{"formula": "clean Ru(0001) surface", "case": "reaction [C2H5O]* + Hf(NMe2)4 → NMe2* + [C2H5O]Hf(NMe2)3 (Hf(NMe2)4 = tetrakis(dimethylamido)hafnium) at a full inhibitor layer of ethanol (bound by EtOH → C2H5O* + ½ H2; 5.7 per nm²), 1.57 nm² cell, gas at 10 Pa", "xc": "transition-state theory on r2SCAN+rVV10", "remark": "not checked against measurements; from a constrained structure, not a true saddle; the separated products may be too high; the top may be a constrained point on the way into the layer; with estimated vibrations", "log10 of the net rate per site in s⁻¹ at 150 °C, ignoring competing reactions": -19.9, "log10 of the net rate per site in s⁻¹ at 250 °C, ignoring competing reactions": -17.3, "log10 of the net rate per site in s⁻¹ at 350 °C, ignoring competing reactions": -15.5}
{"formula": "clean W(110) surface", "case": "reaction MoOCl4 → MoOCl3* + Cl* at a full inhibitor layer of (dimethylamino)trimethylsilane (bound by SiMe3(NMe2) → SiC5H14N* + ½ H2; 2.0 per nm²), less one molecule per cell,, 1.48 nm² cell, gas at 10 Pa", "xc": "transition-state theory on r2SCAN+rVV10", "remark": "not checked against measurements; with estimated vibrations", "log10 of the net rate per site in s⁻¹ at 250 °C, ignoring competing reactions": 4.2, "log10 of the net rate per site in s⁻¹ at 400 °C, ignoring competing reactions": 4.1, "log10 of the net rate per site in s⁻¹ at 550 °C, ignoring competing reactions": 4.1}
{"formula": "OH-terminated amorphous SiO2 (4.1 OH nm⁻²)", "case": "reaction aniline → NHPh* + H* (by N-H scission, opening one of the surface's Si-O bonds), 1.45 nm² cell, gas at 10 Pa", "xc": "transition-state theory on r2SCAN+rVV10", "remark": "this method missed its lab check on sticking probabilities; one patch of a glass that a learned potential made; the product can fall back, so it assumes a further step that takes 1 s; the slab has a lower form; with estimated vibrations", "log10 of the net rate per site in s⁻¹ at 150 °C, ignoring competing reactions": -10.7, "log10 of the net rate per site in s⁻¹ at 250 °C, ignoring competing reactions": -10.5, "log10 of the net rate per site in s⁻¹ at 350 °C, ignoring competing reactions": -11.1, "log10 of the net rate per site in s⁻¹ at 450 °C, ignoring competing reactions": -11.6}
{"formula": "amorphous Al2O3 with 7.2 OH per nm²", "case": "reaction OH* + APTES → C9H22NO3Si* + H2O (APTES = (3-aminopropyl)triethoxysilane), 1.11 nm² cell, gas at 10 Pa", "xc": "transition-state theory on rev-vdW-DF2//r2SCAN+rVV10", "remark": "this method missed its lab check on sticking probabilities; a lower path may exist; crowded by its periodic images; one patch of a glass that a learned potential made; the slab has a lower form; with estimated vibrations", "log10 of the net rate per site in s⁻¹ at 150 °C, ignoring competing reactions": -5.5, "log10 of the net rate per site in s⁻¹ at 250 °C, ignoring competing reactions": -2.2, "log10 of the net rate per site in s⁻¹ at 350 °C, ignoring competing reactions": -1.3, "log10 of the net rate per site in s⁻¹ at 450 °C, ignoring competing reactions": -1.8}
{"formula": "clean Mo(110) surface", "case": "reaction [C5H7O2]* + MoO2Br2 → Br* + [C5H7O2]MoO2Br* at a full inhibitor layer of acetylacetone (enol) (bound by Hacac → C5H7O2* + ½ H2; 3.3 per nm²), 1.54 nm² cell, gas at 10 Pa", "xc": "transition-state theory on r2SCAN+rVV10", "remark": "not checked against measurements; from a constrained structure, not a true saddle; the adsorbed precursor is ionized, so this holds only at about one per cell; the product can fall back, so it assumes a further step that takes 1 s; the true top may be higher; with estimated vibrations", "log10 of the net rate per site in s⁻¹ at 250 °C, ignoring competing reactions": -12.5, "log10 of the net rate per site in s⁻¹ at 400 °C, ignoring competing reactions": -13.0, "log10 of the net rate per site in s⁻¹ at 550 °C, ignoring competing reactions": -13.2}
{"formula": "OH-terminated amorphous HfO2 (6.7 OH nm⁻²)", "case": "reaction O-H* + Hf(MeCp)2Me(OMe) → O-Hf(MeCp)2Me* + MeOH (Hf(MeCp)2Me(OMe) = methoxo(methyl)bis(methylcyclopentadienyl)hafnium) at a full inhibitor layer of (dimethylamino)trimethylsilane (bound by SiMe3(NMe2) + H* → SiC3H9* + C2H7N; 2.5 per nm²), less one molecule per cell,, 1.19 nm² cell, gas at 10 Pa", "xc": "transition-state theory on ωB97M-V//r2SCAN+rVV10", "remark": "not checked against measurements; one patch of a glass that a learned potential made; with estimated vibrations", "log10 of the net rate per site in s⁻¹ at 150 °C, ignoring competing reactions": -10.3, "log10 of the net rate per site in s⁻¹ at 250 °C, ignoring competing reactions": -9.1, "log10 of the net rate per site in s⁻¹ at 350 °C, ignoring competing reactions": -8.5}
{"formula": "bare TiN(100) surface", "case": "reaction Ru(EtCp)2 → C14H17Ru* + H* (by C-H scission, on the surface's metal atoms; Ru(EtCp)2 = bis(ethylcyclopentadienyl)ruthenium) at a full inhibitor layer of butanethiol (bound by BuSH → C4H9S* + ½ H2; 5.6 per nm²), less one molecule per cell,, 1.78 nm² cell, gas at 10 Pa", "xc": "transition-state theory on optB88-vdW//r2SCAN+rVV10", "remark": "not checked against measurements; from a constrained structure, not a true saddle; the final products' energy is unknown; the inhibitors move aside, over an unknown barrier; the reference layer relaxed to a lower form; with estimated vibrations", "log10 of the net rate per site in s⁻¹ at 150 °C, ignoring competing reactions": -25.1, "log10 of the net rate per site in s⁻¹ at 250 °C, ignoring competing reactions": -20.5, "log10 of the net rate per site in s⁻¹ at 350 °C, ignoring competing reactions": -17.3}
{"formula": "amorphous Si3N4 surface with 4.3 NH2 nm⁻² and 4.3 NH nm⁻²", "case": "reaction N-H* + HfCl4 → N-HfCl3* + HCl at a full inhibitor layer of trichloro(propyl)silane (bound by Si(nPr)Cl3 + H* → SiC3H7Cl2* + HCl; 2.6 per nm²), less one molecule per cell,, 1.16 nm² cell, gas at 10 Pa", "xc": "transition-state theory on r2SCAN+rVV10", "remark": "not checked against measurements; an unconfirmed saddle; its edge-sharing tetrahedra may be unusually reactive; one patch of a glass that a learned potential made; the slab has a lower form; with estimated vibrations", "log10 of the net rate per site in s⁻¹ at 150 °C, ignoring competing reactions": -13.6, "log10 of the net rate per site in s⁻¹ at 250 °C, ignoring competing reactions": -11.4, "log10 of the net rate per site in s⁻¹ at 350 °C, ignoring competing reactions": -9.8}